DFT results

Si(100)-(2×1), with one F on each dimer atom, surface Si atom (bonded to F and 2 Si, and to C of the adsorbate; 1.4 Å below the adsorbate-free surface's top heavy atom; one of 2 alike) beside reacted C2H4 (inserted into a surface Si-Si bond), coverage 0.85 per nm² / r²SCAN on r²SCAN+rVV10 geometries (remark: other products may be lower) / ground-state q_Bader(Si): 1.56 e / Bader charge of Si with the core hole (hole charge included): 0.43 e
Si interstitial in a-Ir45Ta55, relaxed from the largest voids, mean over sites / r2SCAN (remark: a learned potential made the glass) / Si Bader charge in the transition state for the lowest-barrier migration hop: 0.19 e / V_Bader(Si) at the lowest-barrier saddle point: 12.6 Å^3 / magnetic moment of Si at the saddle point of the lowest-barrier hop: 0 μ_B / first-neighbor distance of Si at the saddle of the hop with the lowest activation energy: 2.31 Å
adsorbate-free β-Si3N4(0001), surface Si atom (bonded to 3 N, and to F of the adsorbate; 0.4 Å below the adsorbate-free surface's top heavy atom) beside intact adsorbed hexafluorobutadiene, coverage 0.67 per nm² / r²SCAN on r²SCAN+rVV10 geometries (remark: the surface is metastable, as it has a lower form; at best metastable, as a reacted form is lower) / ground-state q_Bader(Si): 3.07 e / Bader charge of Si with the core hole (hole charge included): 2.98 e
monoclinic HfO2 (P21/c), Si on Hf's site next to interstitial Cu, charge +3, atom: Si with 5 O at 1.65 to 1.86 Å and 1 Cu at 2.55 Å, part of the defect / r2SCAN / Si Bader charge q (ground state): 3.19 e